C2 N1 Ti8 (C2/m) by linear response in r²SCAN → total EPC strength 0.39